We ran PBEsol on HSE06 geometries on S on the N site paired with a vacant Al site in AlN (charge 0, spin 1, about Cs symmetry, nucleus: Al with 3 N at 1.86 to 1.87 Å and 1 S at 2.25 Å, 3.83 Å from the atom with the most spin, mean of 2 alike) and found that its quadrupole coupling eQVzz/h of ²⁷Al is 8.82 MHz and its net spin on the atom (in its Voronoi cell) is 0.013 electrons. We ran PBEsol on HSE06 geometries on Hf on the Al site paired with a vacant Al site in theta-Al2O3 (charge 0, spin 1, on the Al site with 4 O at a mean 1.77 Å and the Al site with 4 O at a mean 1.77 Å, about Cs symmetry, nucleus: Al with 4 O at 1.75 to 1.79 Å, 3.17 Å from the atom with the most spin, mean of 2 alike) (remark: the ground state is unsure) and found that its quadrupole coupling eQVzz/h of ²⁷Al is 4.68 MHz and its net spin on the atom (in its Voronoi cell) is -0.001 electrons.